Simulation summary

| compound | space group | system | theory | remark | result |
|---|---|---|---|---|---|
| the gas-phase dissociation PdCp⁻ (rearranged) → Pd⁻ + Cp | - | - | ωB97M-V//ωB97X-D3(BJ) | not checked against measurements | dissociation energy (T = 0 K) 2.73 eV |
| amorphous In-Ga oxide (In:Ga = 1:1) | - | O atom (bonded to 1 In and 2 Ga; 2.71 Å from the defect) at an O vacancy holding two H (charge 0; as two H on metals; the missing O was bonded to 1 In and 2 Ga; nearest metals Ga at 1.9 Å, Ga at 2.0 Å, In at 2.2 Å, In at 3.5 Å and Ga at 3.7 Å) | LAK on r2SCAN geometries | such values missed their lab check; a learned potential made the glass | ¹⁷O NMR quadrupolar coupling parameter C_Q 4.47 MHz |
| adsorbate-free GaN(10-10) | - | reaction N2H4(g) → NH2* + NH2* (dissociative adsorption; NH2 goes to the Ga atom and NH2 to the N atom) at two top atoms that surface each other across a trough (bare Ga and bare N), periodic surface cell, 1.32 nm² | rev-vdW-DF2//r2SCAN+rVV10 | r2SCAN+rVV10 missed its lab check on barriers | ΔE‡ (from the adsorbed state) 2.33 eV; ETS relative to separated reactants 0.32 eV; activation energy of the reverse reaction 1.88 eV |
| ordered Hf0.5Zr0.5O2 | Pc | point defect Ge(Hf), polar orthorhombic phase, Hf and Zr in alternate (001) planes, charge -1, spin 1/2, about C1 symmetry, nucleus: Zr with 7 O at 2.06 to 2.29 Å, 3.45 Å from the atom with the most spin | DD-PBE0 on HSE06 geometries | this charge is never the stable one; the isotropic part is numerically unsure by about 3 MHz; the isotropic part lacks core polarization | ⁹¹Zr isotropic hyperfine coupling constant -4.16 MHz |
| Ge2Sc | Cmcm | r2SCAN-relaxed structure, c < a < b | PBEsol | - | average Fermi velocity 7.67 ×10⁵ m/s |
| bare monoclinic-phase WO3 (001) substrate | - | surface W atom (bonded to 5 O; 2.4 Å below the surface's top heavy atom; one of 4 alike) | HSE06 ΔSCF on r2SCAN+rVV10 geometries | its lab check passed, but had no case like this; its calibration, in a metal, may not carry over; functionals disagree widely; less sure for a transition metal in a compound | W 4f7/2 core ionization energy (vacuum-level reference, calibrated using one measured peak) 42.62 eV |
| the reaction Si(CH3)3(OH)* → Si(CH3)2(OH)* + CH3* on Mo(110) | - | - | r2SCAN+rVV10//rev-vdW-DF2 | not checked against measurements | reaction energy for separately adsorbed reactants and products -1.10 eV |
| aqueous conversion of [CeCl2(H2O)7]⁺ (capped square antiprismatic, doublet) to [CeCl2(H2O)5]⁺ (capped trigonal prismatic, doublet) | - | atom balance closed with H2O(liq) | PBE0-D3(BJ)/SMD//B3LYP-D4 with no outer waters | not checked against measurements | ΔG⦵ at 25 °C -2.6 kJ mol⁻¹ |
| amorphous indium gallium oxide with an atomic In:Ga ratio of 2:1 | - | Ga atom (bonded to 5 O; 3.06 Å from the defect) at an O vacancy holding one H (charge +1; as H on metal; the missing O was bonded to 2 In and 1 Ga; nearest metals In at 2.0 Å, In at 2.1 Å, Ga at 2.8 Å, In at 3.1 Å and Ga at 3.2 Å) | HSE06 on r2SCAN geometries | such values missed their lab check; a learned potential made the glass; includes a lasting rearrangement of the glass | ⁷¹Ga QCC (C_Q) -8.3 MHz |
| gaseous SOF | - | name: fluorooxosulfur | B2GP-PLYP-D3(BJ)//ωB97X-D3(BJ) | - | EA (adiabatic) 1.29 eV |
| PtSi | Pnma | free-standing 0.76 nm diameter [001] nanowire, 18 atoms per repeat, as Pt9Si9, 300 K, current along the wire | PBEsol + non-self-consistent spin-orbit coupling on rescaled r2SCAN geometries | not checked against measurements; partly reconstructed from the ideal cut | conductance in the ballistic limit 1.43 G₀; Sharvin conductance per unit cross section GSh/A 0.244 ×10¹⁵ S/m²; ratio of ballistic conductance per cross-sectional area to that of the bulk 0.627; conductivity ratio σ/σ_bulk assuming equal, constant relaxation times 0.313 |
| low-density amorphous InGaZnO4 (5.24 g/cm³) with one O atom replaced by N | - | O site originally coordinated by two Zn at 1.99 and 2.00 Å and two In at 2.05 and 2.16 Å | HSE06 | a learned potential made the glass; not checked against measurements, and a related check on crystals missed; a single hole may be bound too weakly; one site in one model | donor ionization energy (0/+) 0.77 eV; (-/0) CTL below the CBM 1.07 eV; (0/+) CTL above the VBM 1.64 eV; acceptor ionization energy (-/0) 1.34 eV |
| polar Pca2_1 HfO2(001) slab between two CoAl(110) electrodes held at the same potential | - | 8 cation planes thick, CsCl-type CoAl strained to fit the film, abrupt single-domain model, polarization counted from cubic fluorite, at the interface that the polarization points toward | r2SCAN+rVV10 | not checked against measurements; the electrode is strained by up to 7.3%; the film reconstructed here | areal density of contacts between oxygen in the film and aluminum in the electrode 2.5 per nm²; min. contact length (film O to electrode Al) 1.92 Å; average O(film)–Al(electrode) contact distance 1.93 Å; areal density of contacts between oxygen in the film and cobalt in the electrode 5.1 per nm²; min. contact length (film O to electrode Co) 2.03 Å; average O(film)–Co(electrode) contact distance 2.05 Å |
| the gas-phase ligand exchange Cu(P(CH3)3)(acac) + AlH3 → CuH(P(CH3)3) + AlH2(acac) | - | acac: acetylacetonate | ωB97X-D3(BJ) | - | new Cu–H bond length in the first product 1.54 Å; Cu–H Mayer bond order in the first product (new bond) 0.95; q_Cu (Hirshfeld, product 1) 0.06 e; new Al–O bond length in the second product 1.84 Å; Mayer bond order (MBO) of the newly formed Al–O bond in the second product 1.38; Hirshfeld (stockholder) charge on the second product's Al atom 0.41 e |
| 4H-CSi | - | V(C)–F(C) complex, 4H, q = +3, sites: C (4 Si at 1.89 Å) and C (4 Si at 1.88–1.90 Å) | r²SCAN | the vacancy's electrons may be shared out unevenly | Si Bader charge (one atom, 3.2 Å from the defect center) 2.72 e; Si Bader charge (one atom, 3.3 Å from the defect center) 2.68 e; C Bader charge (one atom, 3.4 Å from the defect center) -2.71 e; Si Bader charge (one atom, 3.5 Å from the defect center) 2.18 e; C Bader charge (one atom, 3.8 Å from the defect center) -2.73 e; ⟨q_Bader⟩ over 2 C atoms at 4.4 Å from the defect centre -2.73 e |
| diffusion of the Al self-interstitial along the coincidence interface of Al-terminated θ-CuAl2(001) with O-terminated α-quartz SiO2(0001) | - | 3:5 supercell match, relative rotation 15°, with the strain (3.5% and -0.4%) applied to SiO2 | RPBE | the same calculation in r2SCAN missed its lab check; an idealized interface; may depend on the cell's width | [010] migration barrier 1.02 eV; [-100] migration barrier 1.02 eV |